formula	symmetry	method	result
YGa2Sb	P4/mmm, tetragonal	DFT-r2SCAN	mean Bader basin volume (Y) 16.0 Å³; mean Bader basin volume (Ga) 21.3 Å³; mean Bader basin volume (Sb) 29.3 Å³
Ag2HgGeO4	Fmm2	DFT-HSE06	computed least direct gap 0.94 eV; computed band gap with spin-orbit coupling 0.81 eV; computed least direct gap with spin-orbit coupling 0.92 eV
LaNiSi	I41md, tetragonal	DFT-r2SCAN	shear modulus 34.2 GPa; Young's modulus 91.8 GPa; Poisson ratio 0.34; density 6.11 g/cm³; hydrostatic bulk modulus 96.6 GPa; universal anisotropy index 0.12
Hf4CoZn3	P4/mmm, tetragonal	DFT-r2SCAN	permittivity at 633 nm (ε1) 4.8; permittivity at 633 nm (ε2) 26
C18H6F18N2	P-1, triclinic	r²SCAN+rVV10	electron density of states mass 5.0 m_e; effective density of conduction states at 300 K 2.8e+20 per cm³; distance to the next conduction band 0.35 eV; hole mass 5.6 m_e; hole density of states mass 5.5 m_e; effective density of valence states at 300 K 3.3e+20 per cm³
VOF3 (vanadyl trifluoride)	Pna21, orthorhombic	r²SCAN+rVV10 shifted to the HSE06 gap	refractive index at long wavelengths 1.82; electronic permittivity 3.31; refractive index at 589 nm 1.86; birefringence at long wavelengths 0.045; birefringence at 589 nm 0.050; Abbe number 29
KPb2CeBr8	P2/m, monoclinic	DFT-HSE06	computed least direct gap 3.92 eV
BaLa2Te4	Pnma	r²SCAN + spin-orbit coupling	valence spin splitting 0.00 meV; valence spin splitting coefficient α 0.00 eV Å; conduction spin splitting 0.00 meV; conduction spin splitting coefficient α 0.00 eV Å
Cs5NbS4F2	Amm2	r²SCAN+rVV10	mean electron effective mass 3.40 electron masses
Ca4GeP4	P42/nmc	DFT-r2SCAN	hole mass (in the ab plane) 0.76 m_e; hole mass (along c) 2.8 m_e
La6RhBi2	P-62m	r²SCAN+rVV10	net spin moment (with spin-orbit coupling) 1.45 μB per formula unit
suanite (dimagnesium diborate)	-	DFT-r2SCAN	elastic constant (C44) 45.5 GPa; elastic constant (C55) 96.3 GPa; elastic constant (C66) 50.2 GPa; elastic constant (C15) 19.4 GPa; elastic constant (C25) 0.4 GPa; elastic constant (C35) 3.2 GPa